non-crystalline InGaZnO₄, O vacancy (charge +1; the missing O was bonded to 3 In and 1 Zn; nearest metals Zn at 1.8 Å, In at 2.0 Å, In at 2.3 Å, In at 2.5 Å and Ga at 3.6 Å); HSE06 hybrid DFT (remark: not checked against measurements; a learned potential made the glass); excess energy over the mean of the next higher and next lower charge states (positive means never the ground state) 0.75 eV